First-principles data

## ZrO$_{2}$($\bar{1}$11) (monoclinic, hydroxylated, bridging OH at 4.5 nm⁻²), surface Zr atom (bonded to 6 O, and to O of the adsorbate; 1.3 Å below the adsorbate-free surface's top heavy atom) beside the adsorbed product of the step O-Zr(C5H5)(NMe2)2* + H2O → O-Zr(C5H5)(NMe2)(OH)* + HNMe2 (earlier: ZrCp(NMe2)3 binds at O-H and loses NMe2 as HNMe2), 0.75 nm⁻² coverage
PBEsol ΔSCF on r2SCAN+rVV10 geometries results
remark: its lab check passed, but had no case like this; the product may have lower forms; less sure for a transition metal in a compound
Zr 3d5/2 BE shift from the substrate signal: 0.26 eV